Formula; Space group; System; Method; Work function [eV]
BaIrGe3; I4mm; (001) surface, ending in Ba over Ge; r2SCAN; 2.1
tetragonal Ag2CuPSe4; #82; (110) facet, Se termination above AgCu; r2SCAN; 5.8
CaRh2P2; I4/mmm; (101) surface, ending in P over Rh; r2SCAN; 4.6
W6Fe7 μ phase; -; (01-12) facet, half a layer of Fe termination above W, Fe and W2Fe2; r2SCAN; 4.4
trigonal Fe2Al; #164; (10-10) facet, half a layer of Al termination above Fe; r2SCAN; 4.6
orthorhombic Ba4Zn3Al; #25; (001) facet, Ba termination above Zn and Zn; r2SCAN; 1.9
AlZr3N2; P63/mmc; (10-11) surface, ending in Zr over N, Al (out of AlN), Zr, Zr, Zr, N (out of AlN) and N; r2SCAN; 3.2
MgRh2SnO6; R3; (10-11) surface, ending in half a plane of O over Rh, O, O and Sn; r2SCAN; 5.5
orthorhombic La5Ni2Al3; #63; (001) facet, La3Al termination above Ni; r2SCAN; 3.0
tetragonal V5MoFe2; #139; (101) facet, V2MoFe termination above V3Fe; r2SCAN; 4.5
TaNi3Pt4; I4/mmm; (001) surface, ending in 2 Pt over TaNi; r2SCAN; 4.8
tetragonal EuCu4Al8; #139; (101) facet, half a layer of Al termination above Al and Cu2Al2; r2SCAN; 4.3
Pd5AlGe; P4/mmm; (001) surface, ending in Ge over 2 Pd; r2SCAN; 4.8
tetragonal Pt5GaP; #123; (100) facet, half a layer of Pt2Ga termination above Pt3P; r2SCAN; 4.9
L10 MnGa; P4/mmm; (001) surface, ending in Ga over Mn; r2SCAN; 4.7
tetragonal YZrSb; #139; (101) facet, half a layer of Y termination above Zr; r2SCAN+rVV10; 3.3